DFT results

Crystal	Symmetry	System	Functional	Remark	Result
ZrTlLiF6	No. 149	(0001) in-plane biaxial strain of -1.5%	LDA	-	computed lowest direct bandgap 5.453 eV
Sn3Rh3Zr3Li2Na	No. 44	-	r2SCAN	doubtful	harmonic mean of the directional hole effective masses 0.651 m0
ZnHg3Se2Te2	No. 160	-	LDA	-	computed band gap 0.0 eV
β-MoB	No. 63	(100) in-plane biaxial strain of +2.4%	r2SCAN	-	largest Mo–ligand distance in the first coordination shell 2.585 Å; strain along the (100) plane normal -1.540 %
GaKGeS4	No. 82	-	r2SCAN+D3(BJ)	-	E_form -0.9 eV/atom
GaYO2S	No. 99	-	r2SCAN	-	mass density 4.783 g/cm^3; average distance from each atom to its closest neighbor 2.093 Å; lattice parameter a 3.729 Å; lattice constant c 5.560 Å; mean distance d_avg of the 4 nearest atoms from the Ga site 1.985 Å
SnSi4C	Imm2	-	WC	-	mean density of states in a window of roughly ±0.2 eV centred on EF 0.179 states/eV per atom
Al5GaSb3As3	No. 156	-	PBEsol	-	E_form -0.2 eV/atom
PdAu6	No. 123	-	r2SCAN	-	ρ(300 K) 4 uOhm cm
NaGeN	P63mc	-	PBEsol	-	V/N 14 Å^3/atom
MgCd3S2Se2	Fmm2	-	r2SCAN	-	E_form -1.0 eV/atom
Lu2C	No. 164	-	HSE06	doubtful: it includes the strain energy of another functional's geometry	E_form -0.4 eV/atom
GaAuYHg	No. 216	-	PET-OMat-S (machine-learned potential)	-	Hill shear modulus 7.04 GPa; VRH Young's modulus 20.43 GPa; c11 71.03 GPa; c12 67.10 GPa; c44 15.31 GPa; Poisson's ratio (Voigt–Reuss–Hill average) 0.450
ScSbO4	Cmmm	+1.6% uniaxial strain along [010]	HSE06+BSE	-	n at 589 nm including e–h interaction 2.055
In5ZnY	No. 123	-	HSE06	without LO-TO splitting	ω_max(Γ) 165 cm⁻¹
GaAl3InCuS8	No. 160	-	PBEsol	-	E_form -0.9 eV/atom
Co3Ru3MoTi	No. 115	-	PBEsol	-	V/N 12 Å^3/atom
BiLaSrS	No. 160	-	HISS+SOC	-	computed band gap 0.0 eV
MgLa2O4	Imma	on the lattice of MgY2O4	BEEF-vdW	-	computed band gap 2.5 eV
Zn2SSe	No. 160	(0001) in-plane biaxial strain of +2%	r2SCAN	-	strain along the (0001) plane normal -1.211 %
YAgO2	No. 194	-	HSE06	-	computed band gap 2.7 eV
AlZn2Au3	No. 65	10 GPa	HSE06	without LO-TO splitting	ω_max(Γ) 282 cm⁻¹
Ag2BeGeTe3Se	No. 1	(001) in-plane biaxial strain of +3%, no out-of-plane cell relaxation	r2SCAN	without LO-TO splitting	ω_max(Γ) 419 cm⁻¹
Cd3MgSeTe3	No. 160	+3.6% [11-20]/[0001] shear strain	HSE06	-	average distance from each atom to its closest neighbor 2.757 Å; shortest Cd–X distance (X in the first shell) 2.669 Å; largest Cd–ligand distance in the first coordination shell 2.839 Å
BaSr2Zn3O6	C2	at 1.5 GPa	PBEsol	without LO-TO splitting	ω_max(Γ) 635 cm⁻¹
Ga2CoSe4	No. 121	cell parameters taken from MnGa2Se4	HSE06	-	computed band gap 2.2 eV
Ca5OSe4	No. 119	-	r2SCAN	without LO-TO splitting	ω_max(Γ) 326 cm⁻¹
PbHgCu2S4	No. 121	3 GPa	r2SCAN	-	V/N 21 Å^3/atom
MgCaPCl	No. 166	-	rVV10	-	minimum optical phonon frequency ω_min at the Γ point (imaginary modes negative) 73.71 cm⁻¹
AlAgS2	No. 160	-	WC	-	energy difference ΔE with respect to the I-42d phase 45.95 meV atom⁻¹
Mo2ScB6	No. 191	-	PBEsol+DMFT	-	largest long-lived d-shell local moment in the paramagnetic state 0.206 μB; largest instantaneous d-shell moment m_inst 1.745 μB; mass enhancement factor 1.151
BaSeSO6	No. 146	-	HSE12s	-	computed lowest direct bandgap 5.787 eV